a-HfO2 with an OH site density of 6.7 sites/nm², reaction [CH3S]* + HfCl4 → Cl* + [CH3S]HfCl3 at a full inhibitor layer of methanethiol (bound by MeSH + OH* → CH3S* + H2O; 3.3 per nm²), 10 Pa gas pressure, 1.19 nm² cell | transition-state theory on HSE06-D3(BJ)//r²SCAN+rVV10 (remark: not checked against measurements; from a constrained structure, not a true saddle; one patch of a glass that a learned potential made; the constraint may raise the top; the products lie above the transition state; with estimated vibrations) | common logarithm of the forward reaction rate coefficient (per second, from the adsorbed state) at 250 °C 2.1
clean (111) facet of Cu, reaction Hf(MeCp)2Me2 → Hf(MeCp)2Me* + Me* (Hf(MeCp)2Me2 = dimethylbis(methylcyclopentadienyl)hafnium), 10 Pa gas pressure, 1.48 nm² cell | transition-state theory on rev-vdW-DF2//r²SCAN+rVV10 (remark: this method missed its lab check on sticking probabilities) | common logarithm of the forward reaction rate coefficient (per second, from the adsorbed state) at 250 °C 3.0
methylated a-SiO2 representing SiOCH, with surface densities of 2.8 nm⁻² for Si-CH3 and 1.4 nm⁻² for OH, reaction O-H* + CCTBA → O-Co2(CO)6(C6H10·H)* (CCTBA = dicobalt hexacarbonyl tert-butylacetylene), 10 Pa gas pressure, 1.45 nm² cell | transition-state theory on optB88-vdW//r²SCAN+rVV10 (remark: r2SCAN+rVV10 missed its lab check on sticking probabilities; a lower path may exist; one patch of a glass that a learned potential made; the slab may have a lower form; with estimated vibrations) | common logarithm of the forward reaction rate coefficient (per second, from the adsorbed state) at 250 °C -7.1
bare W(110), reaction [C6H6N]* + HfCpCl3 → Cl* + [C6H6N]Hf(C5H5)Cl2* (HfCpCl3 = trichloro(cyclopentadienyl)hafnium) at a full inhibitor layer of aniline (bound by aniline → C6H6N* + ½ H2; 2.7 per nm²), 1.48 nm² cell, gas at 10 Pa | transition-state theory on rev-vdW-DF2//r²SCAN+rVV10 (remark: not checked against measurements; an unconfirmed saddle; with estimated vibrations) | common logarithm of the forward reaction rate coefficient (per second, from the adsorbed state) at 250 °C 8.5